gaseous PtCl2(cod), name: dichloro(1,5-cyclooctadiene)platinum by ωB97X-D3(BJ) → Pt–Cl interatomic distance (central atom to ligand) 2.289 Å, shortest Pt–C bond length (central atom to ligand) 2.148 Å, longest center-to-ligand Pt–C distance 2.162 Å, Cl-Pt-Cl bond angle 91 °, smallest Cl-Pt-cod angle 134 degrees, largest Cl-Pt-cod angle 135 degrees
gas-phase ligand exchange Pt(CH3)3Cp + AlCl3 → Pt(CH3)3Cl + AlCpCl2 by ωB97X-D3(BJ) → length of the newly formed Pt–Cl bond in the first product 2.33 Å, Pt-Cl Mayer BO (bond formed, product 1) 0.75, charge on Pt in the first product from Hirshfeld population analysis 0.52 e, Al-C bond length in the second product (bond formed by the reaction) 2.19 Å, Mayer bond order of the second product's new aluminum–carbon bond 2.18, net charge on Al in the second product from Hirshfeld population analysis 0.46 e